Computed values

| crystal | space group | theory | r2SCAN wavenumber of the lowest Γ-point optical phonon (negative when imaginary) [1/cm] | highest Γ-point phonon frequency without LO-TO splitting (r2SCAN) [1/cm] | minimum r2SCAN phonon frequency at cell-doubling zone-boundary points (negative if imaginary) [1/cm] | wavenumber of the largest imaginary mode at the r²SCAN level (written as negative, 0 if absent) [1/cm] | maximum phonon wavenumber at the r2SCAN level [1/cm] | mean vibrational frequency from the r²SCAN functional [1/cm] |
|---|---|---|---|---|---|---|---|---|
| Ag8 In8 O1 Se8 Te7 | C2, monoclinic | r2SCAN, harmonic | 22 | 504 | 19 | 0 | 508 | 117 |